Calculated properties

GGA-PBEsol gives Ti2TaNb3 in Cmmm an elastic Debye temperature of 232.5 K.